Simulation summary

dried amorphous SiO2, with strained, exposed Si and 1.4 free OH per nm², surface Si atom (bonded to 3 O, and to C of the adsorbate; 1.4 Å below the adsorbate-free surface's top heavy atom) beside reacted MgCp2 (split into C5H5Mg (on O) and C5H5 (on Si)), coverage 0.69 per nm² by r2SCAN+rVV10 (remark: one small patch, and a learned potential made the glass; the surface is metastable, as it has a lower form; other products may be lower) -> shortest bond length Si-O 1.62 Å, longest bond length Si-O 1.64 Å, bond length Si-C (to the adsorbate) 1.87 Å